r²SCAN predicts that Sn2Ge3Si in Cm has a bulk modulus K of 62 GPa.
r2SCAN+D3(BJ) gives Bi2Te2O in C2/m a bulk modulus K of 35 GPa.
GGA-PBEsol predicts that CsRbTlBi in Imm2 has a bulk modulus K of 12 GPa.
GGA-PBEsol predicts that TlMnVCl6 in P312 has a bulk modulus K of 22 GPa.
PET-MAD-S 1.6 (machine-learned potential) predicts that CdHg3Ge2Te8 in C2 has a bulk modulus K of 24 GPa.
GGA-PBEsol gives Hf2WPt in Cmmm a bulk modulus K of 195 GPa.
PET-OMat-S (machine-learned potential) gives Hf6TiMoC6N2 in Imm2 a bulk modulus K of 246 GPa.
HSE predicts that Al4SnSiTe2 in I-4 has a bulk modulus K of 52 GPa.